Crystal & Case & Functional & Remark & Result \\
\hline
an isolated pair of neutral S and Xe atoms & lowest electronic state found, relative to the separate atoms & scalar-relativistic CCSD(T) & not checked against measurements & interaction potential at an internuclear distance of 0.4 Å 2862.8 eV; interaction potential at an internuclear distance of 0.45 Å 2085.1 eV; interaction potential at an internuclear distance of 0.5 Å 1569.0 eV; interaction potential at an internuclear distance of 0.6 Å 936.3 eV; interaction potential at an internuclear distance of 0.7 Å 566.9 eV; interaction potential at an internuclear distance of 0.8 Å 360.9 eV \\
an isolated pair of neutral Fe and La atoms & lowest electronic state found, relative to the separate atoms & scalar-relativistic LDA & not checked against measurements & interaction potential at an internuclear distance of 0.3 Å 8919.2 eV; interaction potential at an internuclear distance of 0.35 Å 5980.2 eV; interaction potential at an internuclear distance of 0.4 Å 4182.4 eV; interaction potential at an internuclear distance of 0.45 Å 2956.2 eV; interaction potential at an internuclear distance of 0.5 Å 2101.3 eV; interaction potential at an internuclear distance of 0.6 Å 1130.1 eV \\
B–Hf pair (neutral atoms, isolated) & lowest potential curve found, separated-atom asymptote set to zero & scalar-relativistic ωB97M-V & not checked against measurements; lacks spin-orbit coupling, which matters here & interaction potential at an internuclear distance of 1.3 Å 8.123 eV; interaction potential at an internuclear distance of 1.4 Å 4.403 eV; interaction potential at an internuclear distance of 1.5 Å 2.017 eV; interaction potential at an internuclear distance of 1.6 Å 0.376 eV; interaction potential at an internuclear distance of 1.8 Å -1.485 eV \\
F–Se pair (neutral atoms, isolated) & lowest potential curve found, separated-atom asymptote set to zero & scalar-relativistic CCSD(T) & not checked against measurements & interaction potential at an internuclear distance of 1 Å 38.94 eV; interaction potential at an internuclear distance of 1.1 Å 20.25 eV; interaction potential at an internuclear distance of 1.2 Å 9.459 eV; interaction potential at an internuclear distance of 1.3 Å 3.275 eV; interaction potential at an internuclear distance of 1.4 Å -0.201 eV; interaction potential at an internuclear distance of 1.5 Å -2.072 eV \\
an isolated pair of neutral Zr and Ta atoms & lowest electronic state found, relative to the separate atoms & scalar-relativistic LDA & not checked against measurements; lacks spin-orbit coupling, which matters here & interaction potential at an internuclear distance of 1.8 Å -2.573 eV; interaction potential at an internuclear distance of 2 Å -5.041 eV \\
H–Pb pair (neutral atoms, isolated) & lowest potential curve found, separated-atom asymptote set to zero & scalar-relativistic Hartree-Fock & not checked against measurements; lacks spin-orbit coupling, which matters here & interaction potential at an internuclear distance of 1 Å 12.41 eV; interaction potential at an internuclear distance of 1.1 Å 7.323 eV; interaction potential at an internuclear distance of 1.2 Å 3.960 eV; interaction potential at an internuclear distance of 1.3 Å 1.749 eV; interaction potential at an internuclear distance of 1.4 Å 0.319 eV; interaction potential at an internuclear distance of 1.5 Å -0.578 eV \\
Sr–Cd pair (neutral atoms, isolated) & lowest potential curve found, separated-atom asymptote set to zero & scalar-relativistic PBE0 & not checked against measurements & interaction potential at an internuclear distance of 3.5 Å -0.042 eV \\
Fe–Sr pair (neutral atoms, isolated) & lowest potential curve found, separated-atom asymptote set to zero & scalar-relativistic Hartree-Fock & not checked against measurements & interaction potential at an internuclear distance of 1.2 Å 49.47 eV; interaction potential at an internuclear distance of 1.3 Å 33.83 eV; interaction potential at an internuclear distance of 1.4 Å 23.99 eV; interaction potential at an internuclear distance of 1.5 Å 17.71 eV; interaction potential at an internuclear distance of 1.6 Å 13.29 eV; interaction potential at an internuclear distance of 1.8 Å 7.938 eV \\
an isolated pair of neutral Mo and Rh atoms & lowest electronic state found, relative to the separate atoms & scalar-relativistic LDA & not checked against measurements & interaction potential at an internuclear distance of 0.7 Å 909.0 eV; interaction potential at an internuclear distance of 0.8 Å 529.1 eV; interaction potential at an internuclear distance of 0.9 Å 307.5 eV; interaction potential at an internuclear distance of 1 Å 181.3 eV; interaction potential at an internuclear distance of 1.1 Å 107.3 eV; interaction potential at an internuclear distance of 1.2 Å 62.57 eV \\
He–O pair (neutral atoms, isolated) & lowest potential curve found, separated-atom asymptote set to zero & scalar-relativistic MP2 & not checked against measurements & interaction potential at an internuclear distance of 0.6 Å 17.23 eV; interaction potential at an internuclear distance of 0.7 Å 8.755 eV; interaction potential at an internuclear distance of 0.8 Å 5.065 eV; interaction potential at an internuclear distance of 0.9 Å 3.538 eV; interaction potential at an internuclear distance of 1 Å 2.958 eV; interaction potential at an internuclear distance of 1.1 Å 2.771 eV \\
Br–La pair (neutral atoms, isolated) & lowest potential curve found, separated-atom asymptote set to zero & scalar-relativistic LDA & not checked against measurements & interaction potential at an internuclear distance of 2.2 Å -3.872 eV; interaction potential at an internuclear distance of 2.4 Å -5.105 eV \\
Sc–I pair (neutral atoms, isolated) & lowest potential curve found, separated-atom asymptote set to zero & scalar-relativistic PBE0 & not checked against measurements & interaction potential at an internuclear distance of 0.6 Å 1057.9 eV; interaction potential at an internuclear distance of 0.7 Å 628.1 eV; interaction potential at an internuclear distance of 0.8 Å 399.8 eV; interaction potential at an internuclear distance of 0.9 Å 267.6 eV; interaction potential at an internuclear distance of 1 Å 183.2 eV; interaction potential at an internuclear distance of 1.1 Å 125.0 eV \\
P–Au pair (neutral atoms, isolated) & lowest potential curve found, separated-atom asymptote set to zero & scalar-relativistic MP2 & not checked against measurements & interaction potential at an internuclear distance of 0.5 Å 1683.5 eV; interaction potential at an internuclear distance of 0.6 Å 937.6 eV; interaction potential at an internuclear distance of 0.7 Å 558.8 eV; interaction potential at an internuclear distance of 0.8 Å 345.0 eV; interaction potential at an internuclear distance of 0.9 Å 212.5 eV; interaction potential at an internuclear distance of 1 Å 130.8 eV \\
Pd–Cs pair (neutral atoms, isolated) & lowest potential curve found, separated-atom asymptote set to zero & scalar-relativistic ωB97M-V & not checked against measurements & interaction potential at an internuclear distance of 1.4 Å 44.93 eV; interaction potential at an internuclear distance of 1.5 Å 28.40 eV; interaction potential at an internuclear distance of 1.6 Å 17.65 eV; interaction potential at an internuclear distance of 1.8 Å 6.089 eV; interaction potential at an internuclear distance of 2 Å 1.353 eV; interaction potential at an internuclear distance of 2.2 Å -0.429 eV \\
an isolated pair of neutral Li and Kr atoms & lowest electronic state found, relative to the separate atoms & scalar-relativistic CCSD(T) & not checked against measurements & interaction potential at an internuclear distance of 1.4 Å 8.050 eV; interaction potential at an internuclear distance of 1.5 Å 5.513 eV; interaction potential at an internuclear distance of 1.6 Å 3.765 eV; interaction potential at an internuclear distance of 1.8 Å 1.761 eV; interaction potential at an internuclear distance of 2 Å 0.851 eV; interaction potential at an internuclear distance of 2.2 Å 0.446 eV \\
Be–Zr pair (neutral atoms, isolated) & lowest potential curve found, separated-atom asymptote set to zero & scalar-relativistic ωB97M-V & not checked against measurements & interaction potential at an internuclear distance of 0.1 Å 10963.4 eV; interaction potential at an internuclear distance of 0.125 Å 7564.4 eV; interaction potential at an internuclear distance of 0.15 Å 5465.1 eV; interaction potential at an internuclear distance of 0.2 Å 3174.2 eV; interaction potential at an internuclear distance of 0.25 Å 2056.7 eV; interaction potential at an internuclear distance of 0.3 Å 1417.7 eV \\